4H-SiC, +1.2% biaxial strain in the (0001) plane / GGA-PBEsol / calculated band gap 2.11 eV; vs experiment: unstrained SiC (4H, P63mc): band gap = 3.2 eV (298 K)